{"compound": "tetragonal PbTiO3", "space_group": "P4mm", "method": "DFT (PBEsol)", "formation energy [eV/atom]": -2.4, "observed": "formation enthalpy -286.5 kcal/mol (distorted CaTiO3 type, 298 K)"}
{"compound": "CsPbCl2Br", "space_group": "P4/mmm", "method": "PET-OMAD-S+D3(BJ) (machine-learned potential)", "formation energy [eV/atom]": -1.6}
{"compound": "Zr2V3Ni", "space_group": "R-3m, No. 166", "method": "WC", "formation energy [eV/atom]": -0.1}
{"compound": "Mn3Co3B4O12", "space_group": "R3, No. 146", "method": "PBE+U", "formation energy [eV/atom]": -2.2}
{"compound": "Hf3GeO8", "space_group": "Pmmm, No. 47", "method": "DFT (PBEsol)", "formation energy [eV/atom]": -3.0}
{"compound": "Pb6S5Se", "space_group": "C2/m, No. 12", "method": "DFT (PBEsol)", "formation energy [eV/atom]": -0.5}
{"compound": "VCoSi", "space_group": "Pnma, No. 62", "method": "PET-OMat-S (machine-learned potential)", "formation energy [eV/atom]": -0.6}
{"compound": "Zn2SSe", "space_group": "P3m1", "system": "P3m1 order with 25% unlike pairs", "method": "PBE+D4", "remark": "doubtful: it includes the strain energy of another functional's geometry", "formation energy [eV/atom]": -0.8}
{"compound": "Pb2TiMoO6", "space_group": "Fm-3m, No. 225", "method": "DFT (r2SCAN)", "remark": "doubtful: it includes the strain energy of another functional's geometry", "formation energy [eV/atom]": -2.2}
{"compound": "Cr4CN3", "space_group": "Pm-3m, No. 221", "method": "MACE-MPA-0 (machine-learned potential)", "remark": "not the ground state", "formation energy [eV/atom]": -0.3}
{"compound": "ordered Ge1.5Sn1.5N4", "space_group": "C2, No. 5", "method": "DFT (PBE)", "formation energy [eV/atom]": 0.3}
{"compound": "Cu2NiAl", "space_group": "F-43m, No. 216", "method": "DFT (r2SCAN)", "formation energy [eV/atom]": -0.3}